Simulation summary

* ZrSeTe (P3m1, #156), sheet, 3L: DFT-LDA (remark: doubtful) E_vac − EF 5.13 eV
* ordered In0.5Ga0.5Se (R3m, #160): PBE+D3(BJ) mean atomic volume 26.7 Å3/atom
* Li2CdSiGe2 (R3m, #160), (11-20) surface, 4.3 Å thin film: PET-OMat-S (machine-learned potential) γ_surf 0.39 J/m²
* InAlO3 (R32): DFT (PBEsol) calculated energy band gap 2.47 eV
* Al2GaP2As (P3m1, #156), (11-20) surface, 3.9 Å thin film: PW91 (remark: doubtful: it includes the strain energy of another functional's geometry) γ_surf 0.62 J/m²
* SrBi3 (Pm-3m, #221): vdW-DF-cx (remark: doubtful) electronic DOS in a window of about ±0.2 eV centered on the Fermi energy 0.480 states/eV per atom, ⟨vF⟩ 9.312 10⁵ m/s
* Pb2Sn2S3O, sheet: DFT (PBEsol) (remark: doubtful: it includes the strain energy of another functional's geometry) ΔE_mix vs. isostructural 2D PbSnO2 and 2D PbSnS2 101.9 meV/atom
* alpha-PbO2-type germanium dioxide: DFT (PBE) (remark: doubtful: it includes the strain energy of another functional's geometry) ΔEf -1.55 eV per atom; vs expt.: GeO2 (phase not stated): formation enthalpy -537.5 kJ/mol (298 K)